o-hafnium oxide in Pca2$_{1}$, nearest-neighbor Si$_{Hf}$–Si$_{Hf}$ pair, charge +1, spin 1/2, about C1 symmetry, nucleus: Hf with 7 O at 2.04 to 2.32 Å, 2.32 Å from the atom with the most spin by PBEsol on HSE06 geometries (remark: a lower, rearranged state exists; the electron may be partly the host's own) -> Voronoi atomic spin population ρ -0.004 electrons
silicon (Si), nearest-neighbor In$_{Si}$–C$_{Si}$ pair, charge 0, spin 1/2, about Cs symmetry, nucleus: Si with 3 Si at 2.33 to 2.35 Å and 1 In at 2.56 Å, 4.05 Å from the atom with the most spin by DD-PBE0 on HSE06 geometries (remark: the cell is far too small for this state) -> Voronoi atomic spin population ρ 0.009 electrons
gallium nitride (GaN), nearest-neighbor Li$_{i}$–Mn$_{Ga}$ pair, charge 0, spin 5/2, about Cs symmetry, nucleus: Mn with 4 N at 1.99 to 2.15 Å and 1 Li at 2.31 Å, part of the defect and with the most spin by r2SCAN on HSE06 geometries -> Voronoi atomic spin population ρ 4.437 electrons
α-quartz silica in P3$_{2}$21, nearest-neighbor S$_{O}$–Hf$_{Si}$ pair, charge -1, spin 1/2, about C1 symmetry, nucleus: Si with 4 O at 1.60 to 1.62 Å, 4.89 Å from the atom with the most spin by HSE06 (remark: this charge is never the stable one) -> Voronoi atomic spin population ρ 0.009 electrons, s contribution to the site's PAW-sphere spin magnetisation 0.004 electrons, l = 1 component of the spin population in the atom's PAW sphere 0.004 electrons, d-projected spin magnetization within the atom's PAW sphere 0.001 electrons
monoclinic gallium oxide, nearest-neighbor Mg$_{Ga}$–Fe$_{Ga}$ pair, charge 0, spin 2, on the Ga site with 6 O at a mean 2.00 Å and the Ga site with 6 O at a mean 2.00 Å, about C1 symmetry, nucleus: Fe with 6 O at 1.79 to 2.10 Å, part of the defect and with the most spin by r2SCAN on HSE06 geometries -> Voronoi atomic spin population ρ 3.434 electrons
cubic yttrium oxide in Ia-3, Si$_{Y}$ defect, charge 0, spin 1/2, on the Y site with 6 O at a mean 2.28 Å, about C1 symmetry, nucleus: Y with 6 O at 2.22 to 2.75 Å, 3.9 Å from the atom with the most spin by HSE06 (remark: this charge is never the stable one) -> Voronoi atomic spin population ρ 0.215 electrons, s contribution to the site's PAW-sphere spin magnetisation 0.015 electrons, l = 1 component of the spin population in the atom's PAW sphere 0.040 electrons, d-projected spin magnetization within the atom's PAW sphere 0.088 electrons, f-projected spin magnetization within the atom's PAW sphere 0.003 electrons
zinc-blende SiGe in F-43m, Ta on Si's site, an ordered alloy, charge -1, spin 1, about Td symmetry, nucleus: Si with 4 Ge at 2.40 Å, 6.8 Å from the atom with the most spin, mean of 12 alike by HSE06 -> Voronoi atomic spin population ρ 0.001 electrons
hafnium silicate (HfSiO$_{4}$) in I4$_{1}$/amd, nearest-neighbor Y$_{Hf}$–P$_{Si}$ pair, charge -1, spin 1/2, about C1 symmetry, nucleus: Si with 4 O at 1.62 to 1.63 Å, 5.47 Å from the atom with the most spin by r2SCAN on HSE06 geometries (remark: this charge is never the stable one) -> Voronoi atomic spin population ρ 0.001 electrons
gallium phosphide (GaP), nearest-neighbor Si$_{Ga}$–O$_{P}$ pair, charge -1, spin 1/2, about C1 symmetry, nucleus: P with 4 Ga at 2.35 to 2.57 Å, 5.22 Å from the atom with the most spin by PBEsol on HSE06 geometries (remark: this charge is never the stable one) -> Voronoi atomic spin population ρ 0.050 electrons
4H-silicon carbide, Mo$_{Si}$ defect, 4H polytype, charge +1, spin 1/2, on the quasi-cubic site of Si, about Cs symmetry, nucleus: Si with 4 C at 1.87 to 1.90 Å, 3.08 Å from the atom with the most spin, mean of 2 alike by HSE06 -> Voronoi atomic spin population ρ 0.014 electrons, s contribution to the site's PAW-sphere spin magnetisation 0.004 electrons, l = 1 component of the spin population in the atom's PAW sphere 0.007 electrons, d-projected spin magnetization within the atom's PAW sphere 0.001 electrons
diamond (carbon), nearest-neighbor V$_{C}$–Ge$_{C}$ pair, charge -1, spin 1/2, about C2h symmetry, nucleus: C with 4 C at 1.53 to 1.55 Å, 2.44 Å from the atom with the most spin, mean of 4 alike by r2SCAN on HSE06 geometries -> Voronoi atomic spin population ρ 0.013 electrons
β-silicon nitride, Ir$_{i}$ defect, charge -2, spin 1/2, about C3h symmetry, nucleus: Ir with 3 Si at 2.45 Å and 3 N at 2.57 Å, part of the defect and with the most spin by HSE06 (remark: this charge is never the stable one) -> Voronoi atomic spin population ρ 0.363 electrons, s contribution to the site's PAW-sphere spin magnetisation 1.186 electrons, l = 1 component of the spin population in the atom's PAW sphere -0.001 electrons, d-projected spin magnetization within the atom's PAW sphere -0.039 electrons, f-projected spin magnetization within the atom's PAW sphere 0.001 electrons